formula	space group	theory	remark	energy of mixing from ErAu2Sn and ErRu2Sn in the Fm-3m structure [meV/atom]
Er2RuAu3Sn2	P-4m2	PET-OMat-S (machine-learned potential)	doubtful: the cell and its end members may not have kept one structure	114.8